crystal	symmetry	system	observed	theory	result
monoclinic Ag₂CO₃	-	4 GPa	Ag2CO3 (monoclinic, P21/m) at ambient pressure: band gap = 2.5 eV	HSEsol	calculated band gap 1.85 eV
AlW₃	Pm3̄n	-	-	PET-OMAD-S (machine-learned potential)	shear modulus (Hill average) 128.9 GPa; Young's modulus (Hill average) 329.4 GPa; elastic constant C11 483.0 GPa; elastic constant C12 129.4 GPa; elastic constant C44 104.1 GPa; Poisson's ratio (Hill average) 0.278
AlIn₂PSb₂	Cm	1 GPa	-	DFT (PBEsol)	volume 28.8 Å³ per atom
Bi₄Sb₂S₃	P3̄m1	-	-	r2SCAN+D3(BJ)	volume 28.4 Å³ per atom